compound  symmetry  system  theory  remark  result
YTiO3F  C2/m  at 300 K  r2SCAN  -  frequency below which heat is carried (50%) 61 cm-1; frequency below which heat is carried (90%) 319 cm-1
8H perovskite NaBa₄Ru₃O₁₂  -  calculated at 300 K  r2SCAN  -  frequency below which heat is carried (50%) 50 cm-1; frequency below which heat is carried (90%) 145 cm-1
trigonal AgAlSe₂ (silver aluminum selenide)  P3m1  -  r2SCAN  -  highest phonon frequency 385 cm-1; highest longitudinal phonon frequency at gamma 385 cm-1; mean phonon frequency 152 cm-1; Debye temperature of the mean phonon frequency 292 K; widest phonon gap 13 cm-1; zero point energy 28.3 meV/atom
tetragonal YScN₂ (yttrium scandium nitride)  P4/mmm  holes  r²SCAN + SOC  The undoped crystal's own electrons and holes change the coefficient by 10 μV/K or more up to 10¹⁹ per cm³ at 600 K and up to 10¹⁹ at 900 K, and the second set's often at heavier doping and lower temperature too. Those values, of which some even have their sign reversed, hang on the gap, and on giving electrons and holes the same relaxation time. r2SCAN usually makes a gap too narrow. HSE06 gives these bands a gap of 0.97 eV  Seebeck coefficient at 300 K (doping 1e+18 per cm³) 486 μV/K; Seebeck coefficient at 300 K (doping 1e+19 per cm³) 294 μV/K; Seebeck coefficient at 300 K (doping 1e+20 per cm³) 136 μV/K; Seebeck coefficient at 300 K (doping 1e+21 per cm³) 44 μV/K
Nd3Sb5O12  I-43m  -  r2SCAN  -  formation energy -2.35 eV/atom
rhombohedral Mg2 Se1 Te1  R3m  calculated at 300 K  r²SCAN+rVV10  -  median free path (heat carriers) 84 nm; median speed (heat carriers) 2.1 km/s; median lifetime (heat carriers) 42 ps
Cu2InGaS4  I-42m  -  r2SCAN  -  highest mode slope 7.0 cm-1/GPa; highest mode Gruneisen parameter 1.55; least Gruneisen parameter of modes from 50 cm-1 -0.9; bulk modulus 80 GPa
orthorhombic As1 Be1 P1 Si1  I2₁2₁2₁  calculated at 300 K  r2SCAN  -  lattice thermal conductivity (a) 100 W/(m K); lattice thermal conductivity (b) 110 W/(m K); lattice thermal conductivity (c) 92 W/(m K)
tetragonal Ta-Ru-Pt-Sn compound Ta₂RuPtSn₂  I4̄2d  -  r2SCAN  signs depend on the cell's orientation  piezoelectric strain coefficient (d14) 9.9 pC/N; piezoelectric strain coefficient (d36) 10.9 pC/N
tetragonal GaAlSb₂ (gallium aluminum antimonide)  I4̄2d  -  r²SCAN+rVV10  -  rms displacement at 298 K (Ga, c) 0.106 Å; rms displacement at 298 K (Ga, perpendicular to c) 0.107 Å; rms displacement at 298 K (Al, c) 0.106 Å; rms displacement at 298 K (Al, perpendicular to c) 0.105 Å; rms displacement at 298 K (Sb, c) 0.098 Å; rms displacement at 298 K (Sb, perpendicular to c) 0.099 Å
pyrite-type SnO₂  Pa3̄  holes  HSE06 + SOC  -  Seebeck coefficient at 600 K (doping 1e+18 per cm³) 860 μV/K; Seebeck coefficient at 600 K (doping 1e+19 per cm³) 661 μV/K; Seebeck coefficient at 600 K (doping 1e+20 per cm³) 463 μV/K; Seebeck coefficient at 600 K (doping 1e+21 per cm³) 264 μV/K
Mg3MoO6  R3  -  r2SCAN  -  vibrational free energy (50 K) 73 meV/atom; vibrational free energy (100 K) 73 meV/atom; vibrational free energy (200 K) 66 meV/atom; vibrational free energy (298 K) 54 meV/atom; vibrational free energy (600 K) -20 meV/atom; vibrational free energy (1000 K) -173 meV/atom